DFT results

| compound | space group | case | theory | remark | result |
|---|---|---|---|---|---|
| La3RhIn3Sn2 | P-62m | - | DFT-PBEsol | - | electronic density of states near the Fermi level (within about 0.2 eV) 0.403 states/eV per atom |
| AgCuSe | P63/mmc | - | DFT-PBEsol | - | electronic density of states near the Fermi level (within about 0.2 eV) 0.042 states/eV per atom; stiffness matrix element C11 123.3 GPa; stiffness matrix element C12 138.4 GPa; stiffness matrix element C13 65.42 GPa; stiffness matrix element C33 62.81 GPa; stiffness matrix element C44 -2.69 GPa |
| CoAu3Ta4 | P-3m1 | - | DFT-PBEsol | - | electronic density of states near the Fermi level (within about 0.2 eV) 0.717 states/eV per atom |
| Ir5CuAl4 | P4/mmm | under biaxial strain of -1% in the (001) plane | DFT-HSE06 | - | electronic density of states near the Fermi level (within about 0.2 eV) 0.153 states/eV per atom |
| RuNiCu | Imm2 | +2.4% uniaxial deformation along [010], cell otherwise fixed | DFT-PBEsol | - | electronic density of states near the Fermi level (within about 0.2 eV) 1.586 states/eV per atom; mean Fermi speed 2.013 10⁵ m/s; strain energy 5.462 meV per atom; uniaxial stress σ (positive in tension) 6.367 GPa |
| BiBr2I | P63/mmc | - | r²SCAN+rVV10 | doubtful | electronic density of states near the Fermi level (within about 0.2 eV) 0.834 states/eV per atom |
| YB2C2 | P4/mbm | - | DFT-r2SCAN | - | electronic density of states near the Fermi level (within about 0.2 eV) 0.180 states/eV per atom |
| CrFeIr2 | P2/m | - | optB88-vdW | - | electronic density of states near the Fermi level (within about 0.2 eV) 0.965 states/eV per atom; spin polarisation near the Fermi level 12.68 %; largest atomic spin magnetic moment 1.370 Bohr magnetons |